DFT results

SiO2: α-quartz with 2 F and 2 H added, and 1 O removed, in charge state +2, structure 14a007
functional: PBEsol
energy relative to the starting structure: -1.15 eV

YScNi (space group P-62m, no. 189)
functional: r2SCAN
E_form: -0.3 eV atom⁻¹

ZrIr3Pt2Al2 (space group P4/mmm, no. 123)
functional: r2SCAN
theoretical density: 15.64 g/cm3
formation energy with respect to competing phases: 22 meV atom⁻¹
atomisation energy per atom: 6.70 eV atom⁻¹
DOS(EF): 0.37 per eV per atom

(110)-oriented Li2PtGa surface (space group F-43m, no. 216)
functional: PBE
WF: 3.8 eV